Compound; Symmetry; Case; Functional; Remark; Surface energy [J/m2]; observed
MnP-type CrP(1 0 0) surface; -; 7.9-Å-thick slab; PET-OMat-S (machine-learned potential); -; 2.49; -
fcc Ag(1 1 0) surface; -; 5.7-Å-thick slab; DFT-PBEsol; -; 1.20; Ag (Fm-3m): mean surface energy 1.14 J/m² (crystal-vapour)
AuSb2; Pa-3; (001) surface, 13.3 Å film; DFT-PBEsol; -; 0.49; -
rhombohedral Bi(11-20) surface; -; 11.5-Å-thick slab; SevenNet-0 (machine-learned potential); -; 0.24; Bi (phase not stated): mean surface energy 0.501 J/m² (509 to 518 K)
CoNiSi2(0 0 1) surface; P21; 13.4-Å-thick slab; revPBE; doubtful: it includes the strain energy of another functional's geometry; 1.24; -
bcc Au(1 1 0) surface; -; 11.7-Å-thick slab; EAM (force field); -; 1.21; Au (Fm-3m): mean surface energy 1.41 J/m² (at melting point, in vacuum, zero creep)
Al2PAs(11-20) surface; P3m1; 7.8-Å-thick slab; SevenNet-l3i5 (machine-learned potential); -; 0.73; -
GaSbP2(0 1 0) surface; Ima2; 9.6-Å-thick slab; PET-OMat-S (machine-learned potential); -; 0.28; -
AgO; I41/a; (001) surface, 6.9 Å film; LAK; doubtful: it includes the strain energy of another functional's geometry; 0.73; -
zinc-blende InSb(1 1 0) surface; -; 6.9-Å-thick slab; MS2; doubtful: it includes the strain energy of another functional's geometry; 0.48; -
AuInSn2; P4/mmm; (110) surface, 9.7 Å film; DFT (r2SCAN); doubtful: it includes the strain energy of another functional's geometry; 0.31; -
dhcp Co; P63/mmc; (0001) surface, 9.9 Å film; DFT-PBEsol; -; 2.48; Co (Fm-3m): mean surface energy 1.95 J/m² (solid-vapour, near melting point)